Computed values

Calculations on Si3Ge (P-4m2) with B on 2.08% of the Si sites (7.5×10²⁰ cm⁻³) (ordered alloy, periodic array of neutral dopants, site beside 4 Si, at the undoped r2SCAN lattice, a competing form, moved to the site beside 2 Si and 2 Ge, site symmetry mm2) with DFT-r2SCAN (remark: not checked against measurements) yield a relative energy ΔE with respect to the lowest-energy configuration of site symmetry -42m of 0.120 eV, an interatomic distance from B averaged over its first nearest neighbors (1NN) of 2.120 Å, a shortest bond length around B of 2.089 Å, a maximum nearest-neighbor (NN) distance d_max of B of 2.151 Å and a B offset from the regular lattice position of 0.02 Å.